Computed values

- InGaZnO<sub>4</sub> (amorphous), In atom (bonded to 5 O; to 6 O without the defect; 2.25 Å from the defect) at an O vacancy (charge +2; the missing O was bonded to 3 In and 1 Ga; nearest metals Ga at 2.1 Å, In at 2.3 Å, In at 2.4 Å, In at 2.5 Å and Zn at 3.1 Å): HSE06 on r²SCAN geometries (remark: such values missed their lab check, which had only other elements; a learned potential made the glass; includes a lasting rearrangement of the glass) quadrupole coupling C_Q of ¹¹⁵In -190 MHz